First-principles data

Within r2SCAN+rVV10, trigonal BaMg2P2 (barium magnesium phosphide) (P-3m1) is found to have a magnetic moment per atom of 0.0 Bohr magnetons per atom.
1T-TaS2 was studied in r2SCAN+rVV10, where its magnetic moment per atom equals 0.0 Bohr magnetons per atom.
rhombohedral Ca3Ni8Ag intermetallic (R3m) was studied in r²SCAN, where its magnetic moment per atom equals 0.2 Bohr magnetons per atom.
Within optB86b-vdW, hexagonal KAs4O6Cl (P6/mmm) is found to have a magnetic moment per atom of 0.0 Bohr magnetons per atom.
monoclinic Ba5Nb2O10 (barium niobium oxide) (Pm) was studied in r²SCAN, where its magnetic moment per atom equals 0.0 Bohr magnetons per atom.
Within r2SCAN+rVV10, orthorhombic KGaI2 (potassium gallium iodide) (Cmcm) is found to have a magnetic moment per atom of 0.0 Bohr magnetons per atom.
Within GGA-PBE, LaPtGe3 (I4mm) is found to have a magnetic moment per atom of 0.0 Bohr magnetons per atom.
Within r²SCAN, orthorhombic LiMgN (lithium magnesium nitride) (Pnma) is found to have a magnetic moment per atom of 0.0 Bohr magnetons per atom.